Calculated properties

According to PBE0-D3(BJ)//ωB97X-D3(BJ), the reaction GeFBr2(g) → GeBr2(g) + F(g) (remark: not checked against measurements) has a 0 K bond dissociation energy of 3.23 eV. According to LAK + Landauer transport, the CsCl-type RuAl(110) / C54 TiSi2(001) junction (bottom-to-top sequence, commensurate at 8:5 surface unit cells, largest strain 1.1%, close-packed rows of consecutive crystals misoriented by 24°, indexed with a < b < c) (remark: the same calculation in r2SCAN missed its lab check on sharp joins of pure metals; an idealized interface) has an areal resistance of 2.05 fΩ m², a ⟨R⟩ for electrons incident from the bottom RuAl of 78.1 %, a ⟨R⟩ from the top TiSi2 side of 43.8 % and an area-normalized Landauer conductance of 0.2970 ×10¹⁵ S/m². At the hybrid DFT (HSE06) level, interstitial H in amorphous Ga-Zn-O with an Ga/Zn atomic ratio of 2/1 (simulation cell of 168 atoms, sample ID 7, Fermi level at the conduction band bottom, energies vs. ½H2) (remark: a learned potential made the glass; not checked against measurements) shows a defect formation energy at the lowest-energy site, q = +1 of -0.34 eV and an E_form at the most stable site (q = -1, hydride only for q = -1) of 0.15 eV. According to r2SCAN-D4//ωB97X-D3(BJ), the F-loss channel forming PbF2⁻ in DEA to gaseous PbF3 (remark: not checked against measurements) has a thermochemical threshold at 0 K of 0.40 eV. According to DFT (r2SCAN), a Ga atom (bonded to 4 O at 1.82 to 1.87 Å) (the lower in coupling of 2 such) in amorphous indium gallium zinc oxide with an atomic ratio of In:Ga:Zn = 1:2:1 (no defects, quench #3) (remark: such values missed their lab check; a learned potential made the glass) has a C_Q(⁷¹Ga) of -10.2 MHz and an EFG tensor asymmetry of 0.48. At the ωB97M(2) with measured sublimation enthalpies and rev-vdW-DF2's formation energy of the solid level, the reaction Rh(CH2CHCH2)3(g) + AlI3(g) + 3/2 H2(g) → RhAl(s) + 3 CH3CHCH2(g) + 3/2 I2(g) (remark: the same calculation in ωB97M-V missed its lab check) shows a ΔH_rxn(298 K) of -0.72 eV. At the r2SCAN on r2SCAN+rVV10 geometries level, a freestanding (101)-oriented ZrO2 thin film 8 cation layers thick, cut from the ferroelectric orthorhombic Pca2_1 phase (polarization axis c, +1.5% applied biaxial strain, adsorbate-free) (remark: not checked against measurements; includes the effect of the field from its faces' net charge; it may have no barrier to the lower form; only metastable) shows a surface excess energy per unit area, averaged over both sides and referenced to the equally strained crystal of 1.841 J/m2 and a total energy referenced to the zero-strain bulk monoclinic phase (space group P21/c) of 610.1 meV per cation. According to rev-vdW-DF2, an ordered monolayer of the aminosilane C10H17NSi (O-H* + R-SiMe2(NMe2) → O-SiMe2R* + HNMe2, R = phenyl) on β-Si3N4(0001) with surface densities of 6.0 nm⁻² for OH and 6.0 nm⁻² for NH (2 molecules/nm², 1 per cell) (remark: this kind of calculation missed its lab check; such tilts were far too large) has a tail tilt angle θ from the surface normal of 57 deg. According to ωB97M-V/SMD//B3LYP-D4, the aqueous-phase hydrolysis of the Si-N linkage by water in the Si(OH)3-NHBH2 cluster representing SiBN (extra explicit H2O: 3, medium: pure water, mechanism: direct with no adduct, not the lowest path found) (remark: this method missed its lab check; ωB97M-V's Si-N barriers are far below those from measured etch rates) has a free energy of activation ΔG_act (25 °C, max. rise from reactants or any prior minimum) of 113.8 kJ/mol. According to LAK on r2SCAN geometries, an O atom (bonded to 2 In and 2 Zn at 2.02 to 2.29 Å) in amorphous indium gallium zinc oxide with an atomic ratio of In:Ga:Zn = 1:1:2 (no defects, quench #3) (remark: such values missed their lab check; a learned potential made the glass) has a ¹⁷O quadrupole coupling constant (C_Q) of 2.71 MHz. According to ωB97M-V/SMD//B3LYP-D4, aqueous Si(OH)2F-H (before any attack on the bond shown by the dash) has a WBI(Si–H_leaving) of 0.87, an intrinsic atomic orbital partial charge on the central silicon atom of 1.76 e, an IAO atomic charge on the departing H atom of -0.20 e, a HOMO eigenvalue of -11.949 eV and an orbital energy of the possibly diffuse LUMO of 0.835 eV. According to transition-state theory on HSE06-D3(BJ)//r2SCAN+rVV10, the reaction O-H* + MoCl5 → O-MoCl4* + HCl at a full inhibitor layer of (dimethylamino)trimethylsilane (bound by SiMe3(NMe2) + H* → SiC3H9* + C2H7N; 2.5 per nm²), less one molecule per cell, on a-HfO2 with an OH site density of 6.7 sites/nm² (cell footprint 1.19 nm², gas pressure set to 10 Pa) (remark: not checked against measurements; from a constrained structure, not a true saddle; one patch of a glass that a learned potential made; the true top may be higher; with estimated vibrations) has a k_B T² d ln k/dT for the reaction from the adsorbed state at 400 °C of 2.19 eV, a log10 k_fwd (k_fwd in s⁻¹, adsorbed reactant) at 400 °C of -3.2 and a log10 γ (γ = reaction probability per collision) at 400 °C of -3.2. According to HSE06 ΔSCF on r2SCAN geometries, an O atom (of a hydroxyl; neighbours Zn at 2.03 Å (which has 4 O), In at 2.16 Å (5 O), In at 2.41 Å (6 O); H at 1.019 Å; 1.02 Å from the defect) at interstitial H (charge +1; as a hydroxyl; nearest metals Zn at 2.4 Å, Zn at 2.4 Å, In at 2.7 Å, In at 2.8 Å and In at 2.8 Å) in amorphous indium gallium zinc oxide with an atomic ratio of In:Ga:Zn = 2:1:3 (remark: a learned potential made the glass; without the cell's charged background, about 0.2 eV higher per unit of positive charge) has an O 1s chemical shift in binding energy, referenced to the average of all O sites in the defect-free film of 0.89 eV. At the DFT (r2SCAN) level, an O atom (bonded to 2 In and 1 Ga; 3.20 Å from the defect) at an O vacancy (charge 0; the missing O was bonded to 2 In and 1 Ga; nearest metals Ga at 1.8 Å, In at 2.1 Å, In at 2.6 Å, In at 3.1 Å and In at 3.2 Å) in amorphous In-Ga-Zn oxide (In:Ga:Zn = 10:1:1) (remark: such values missed their lab check; a learned potential made the glass; it may ionize in a larger cell) shows a ¹⁷O quadrupole coupling constant (C_Q) of 4.86 MHz and an EFG tensor asymmetry of 0.66. At the r2SCAN ΔSCF level, the mean line of the regular O atoms 3 to 5.5 Å from the metal in the amorphous ZrO2 in a stack of amorphous ZrO2 between TiN(001) electrodes with 5.2 more O per nm² (remark: one small model of the interface; the oxide's binding energies are probably too high) shows an O 1s XPS peak position in binding energy (E_F = 0, calibrated to one measured peak) of 530.00 eV. According to ωB97M-V//ωB97X-D3(BJ), gaseous Ti(vinyl)4 (name: tetravinyltitanium) has a carbon 2p content of the orbital vacated by vertical electron removal of 72 %, a titanium 3d content of the orbital vacated by vertical electron removal of 14 %, a hydrogen 1s content of the orbital vacated by vertical electron removal of 9 % and an rms radius of the hole orbital for vertical ionization of 1.9 angstrom.